First-principles data

rhombohedral Li6Ir2Ge [No. 166]; r²SCAN; magnitude of the Ir quadrupole coupling constant 363 MHz; highest pure quadrupole resonance frequency of iridium 181 MHz
Ba2Y2O5 [C2/m], Ba on Y's site, in the growth that favours it most; r²SCAN with HSE06 band edges (remark: further charges may be stable); formation energy (charge 0, Fermi level at VBM) 0.88 eV; formation energy (charge -1, Fermi level at VBM) 2.19 eV
tetragonal VNiRhGa [No. 119]; r²SCAN with spin–orbit coupling; magnetocrystalline anisotropy K 0.37 MJ/m³; magnetocrystalline anisotropy (MCA) 0.12 meV per magnetic atom; μ₀H_K 4.1 T; magnetic hardness parameter 2.98; theoretical (BH)_max 10 kJ/m³
tetragonal Ca2TaIr4Ge3 [No. 115]; r²SCAN; zz component of the Ta electric-field-gradient tensor in its principal axis system -1.25 ×10²¹ V/m²
rhombohedral Ge4Te3Se [No. 160]; r²SCAN+rVV10; root-mean-square displacement of Ge along one axis at 298 K 0.118 angstrom; root-mean-square displacement of Te along one axis at 298 K 0.102 angstrom; root-mean-square displacement of Se along one axis at 298 K 0.120 angstrom
tetragonal Ba6MgGa [No. 139]; r²SCAN; universal anisotropic index 0.06
hexagonal Mg3CrN3 [No. 194]; r²SCAN shifted to the HSE06 gap; refractive index n (λ = 589 nm) 3.31
tetragonal InGaP2(001) [zincblende (100)] on a cubic GaP(100) substrate, lattice match 2; HSE (remark: not checked against measurements); E_v(InGaP2) - E_v(GaP) 0.12 eV
orthorhombic V12IrAl3 [No. 47], 193Ir Mössbauer spectroscopy; r²SCAN; electric quadrupole splitting at the iridium nucleus -0.31 mm/s; zz component of the Ir electric-field-gradient tensor in its principal axis system -1.96 ×10²¹ V/m²; iridium electric field gradient (EFG) asymmetry parameter 0.25
orthorhombic Ba3Sb2O [No. 55], missing Sb atom (VSb), site 4h at 0.11 0.98 0.5; DD-RSH-CAM (remark: further charges may be stable); (+/0) level relative to the valence band maximum 0.95 eV; (+/0) level's depth below the conduction band minimum 0.16 eV
monoclinic SrInF5 [No. 15], p-type conduction; HSE06 with spin–orbit coupling; thermopower at 600 K for a doping level of 1e+18 cm⁻³ 780 μV K⁻¹; thermopower at 600 K for a doping level of 1e+19 cm⁻³ 582 μV K⁻¹; thermopower at 600 K for a doping level of 1e+20 cm⁻³ 384 μV K⁻¹; thermopower at 600 K for a doping level of 1e+21 cm⁻³ 186 μV K⁻¹
tetragonal NaGdRe4O16·4H2O [No. 118]; r²SCAN with spin–orbit coupling; orbital moment per Gd atom (M ∥ c) 0.013 Bohr magnetons; Gd orbital magnetic moment (spin quantization axis along a) 0.013 Bohr magnetons
rhombohedral Li6FeO6 [No. 148]; HSE; highest Fe on-site moment magnitude within atom-centered spheres 2.75 Bohr magnetons; highest O on-site moment magnitude within atom-centered spheres 0.44 Bohr magnetons
tetragonal Nb2Ni2Pt [No. 127]; r²SCAN; zz component of the Pt electric-field-gradient tensor in its principal axis system 21.9 ×10²¹ V/m²; platinum electric field gradient (EFG) asymmetry parameter 0.00
tetragonal UAsS [No. 129]; r²SCAN; visible light transmittance of a 10 nm film 50 %
monoclinic CaBiF6 [No. 12]; HSE; calculated band gap E_g 1.39 eV